First-principles data

Ag2Al (C2/c), (001) surface, 4.6 Å film / DFT-r2SCAN / average nearest-neighbor distance: 2.780 Å / film thickness t from the outermost nuclear positions: 2.483 Å / minimum nearest-neighbour distance: 2.775 Å